Calculated properties

Task: estimate the HSE06-D3(BJ)//r²SCAN+rVV10 result for the etch step (*N)2(*NH)SiCl + HF(g) → (*N)(*NH)SiClF + *NH (HF breaking the Si-N back bond (to *N)) on β-Si3N4(0001) with 6.0 NH2 and 6.0 NH per nm² (1.50 nm² cell).
Answer: calculated energy gap E_g of the thin slab with its surface states prior to the reaction 4.37 eV, pre-reaction highest occupied energy level of the slab with respect to vacuum -5.14 eV, pre-reaction lowest unoccupied energy level of the slab with respect to vacuum -0.76 eV and calculated gap between the highest occupied and lowest unoccupied levels of the thin slab with adsorbed products, including surface states 4.33 eV

Task: estimate the DFT (r2SCAN) result for an In atom (bonded to 5 O at 2.11 to 2.19 Å) in a-In–Ga–Zn–O with cation ratio In:Ga:Zn = 5:1:6 (quenched, defect-free, sample ID 5) (remark: such values missed their lab check, which had only other elements; a learned potential made the glass).
Answer: ¹¹⁵In quadrupolar coupling constant C_Q 184 MHz and asymmetry η_Q of the quadrupole coupling tensor 0.34